Calculated properties

According to r2SCAN meta-GGA, Ge(TeO₃)₂ [P2₁/c, monoclinic] has an ε_STH − ε_VBM of 1.78 eV and a self-trapping energy of the hole polaron of 0.50 eV.